First-principles data

hybrid DFT (HSE06) gives Na2AgNdI6 (R3) (remark: 4f levels left out) a calculated band gap of 3.93 eV.
DFT (r2SCAN) predicts that Zr2PdCu3Al2 (No. 156) has a permittivity at 633 nm (ε1) of 7.9 and a permittivity at 633 nm (ε2) of 19.
DFT (r2SCAN) gives Ba2Zn6Sn3 (No. 189) an energy of formation of -0.34 eV/atom.
DFT (r2SCAN) predicts that the 99Ru Mössbauer effect in Y6Ru2Bi (No. 71) has a mean isomer shift against Ru metal of 0.16 mm/s.
DFT (r2SCAN) predicts that Y2RhPt3Si4 (No. 115) has a resistivity times mean free path along worst axis of 22.1 ×10⁻¹⁶ Ω m².
r2SCAN+rVV10 predicts that Bi2Te3 (P-3m1) has an electrons per atom (filled shells, Bi 6s) of 2.0, a band centre from the valence band top (filled shells, Bi 6s) of -10.80 eV, an electrons per atom (filled shells, Bi 6p) of 2.6, an electrons per atom (filled shells, Te 5s) of 1.9, a band centre from the valence band top (filled shells, Te 5s) of -10.67 eV and an electrons per atom (filled shells, Te 5p) of 4.3.
DFT (r2SCAN) gives MgTa2Pd9 (No. 139) a nearest neighbours (Pd–Pd) of 2.72 Å, a nearest neighbours (Ta–Pd) of 2.72 Å and a nearest neighbours (Mg–Pd) of 2.79 Å.
DFT (r2SCAN) gives KNa4CuO2Te (P4/mmm) an electron mass (in the ab plane) of 1.5 m_e and an electron mass (along c) of 0.47 m_e.
DFT (r2SCAN) gives AgZrF6 (No. 2) a field gradient Vzz (Ag) of -25.5 ×10²¹ V/m², a field gradient's asymmetry (Ag) of 0.08, a field gradient Vzz (Zr) of -10.0 ×10²¹ V/m², a field gradient's asymmetry (Zr) of 0.10, a quadrupole coupling size (Zr) of 42.7 MHz and a highest NQR line (Zr) of 12.8 MHz.
DFT (r2SCAN) gives CaLa5In6 (No. 65) a nearest neighbours (Ca–In) of 3.35 Å and a nearest neighbours (La–In) of 3.36 Å.
r2SCAN+rVV10 shifted to the HSE06 gap gives Be2Br3Cl (Cm) an onset of direct absorption at 1 per μm of 7.01 eV, a calculated onset above band gap of 0.26 eV, an onset of direct absorption at 10 per μm of 7.44 eV, a direct absorption at 589 nm of 0.00 per μm and an efficiency of an ideal solar cell 0.5 μm thick by direct absorption of 0.0 %.
DFT (r2SCAN) gives MgTiPtZn (No. 216) a calculated band gap of 0.64 eV.